Computed values

- Co4PtNi (P6/mmm), (11-20) surface, 6.0 Å film: DFT-HSE06 (remark: doubtful: the cells may be in different spin or electronic states, so their differences needn't come from the stated change) density of states within about 0.2 eV of the Fermi level 0.291 states/eV per atom, spin polarisation near the Fermi level -17.39 %, largest spin moment on one atom 2.290 μB
- BaNiAuP(1 0 0) surface (P4/nmm), film thickness 5.8 Å: DFT-HSE06 density of states within about 0.2 eV of the Fermi level 0.282 states/eV per atom
- Sr2Mg6Zn3(10-10) surface (P-62m), film thickness 14.7 Å: DFT-PBEsol (remark: doubtful) density of states within about 0.2 eV of the Fermi level 0.635 states/eV per atom
- Y3Sb2S (P-3m1): HSE03 density of states within about 0.2 eV of the Fermi level 0.263 states/eV per atom